First-principles data

CdZn2Sb3 (P2_1/c, No. 14) / DFT-r2SCAN / density ρ 6.15 g cm⁻³ / cohesive energy 2.01 eV per atom
Sc17Ti18N36 (C2/m, No. 12) / DFT-r2SCAN / cell volume per atom 10 Å3/atom
CdZnSn2Sb4 (I-4, No. 82) / DFT-r2SCAN / λ (r2SCAN, electron doping of 0.1 e/atom) 2.00 / logarithmic average phonon frequency ω_log at a doping of 0.1 electrons per atom in r2SCAN 2.6 meV / superconducting critical temperature Tc at an electron doping of 0.1 per atom (anisotropic theory, r2SCAN) 5.8 K / Tc at 0.1 e/atom electron doping (r2SCAN) 5.6 K
LuTe2 (C2/m), temperature: 300 / DFT-r2SCAN / lattice thermal conductivity along the c axis at 300 K (BTE, r2SCAN) 4.43 W/m-K
SrGaAsTe (Cmc2_1, No. 36) / DFT-r2SCAN / density ρ 4.94 g cm⁻³ / formation energy with respect to competing phases 328 meV/atom / cohesive energy 3.36 eV per atom
ScHfIrPtSb2 (Pmm2, No. 25), gap: HSE06, wavelength: 248, period: 100, width: 30, height: 150 / r²SCAN+rVV10 with the gap of HSE06, with independent particles / film refractive index at 248 nm 2.91 / 248 nm k value of the film 2.03
V2PdAg2N (P-3m1) / DFT-r2SCAN / magnetic moment per atom 0.0 μB per atom
titanium(III) oxyfluoride (P4/mmm, No. 123) / DFT-r2SCAN / modulus of rigidity 104 GPa / E-modulus 266 GPa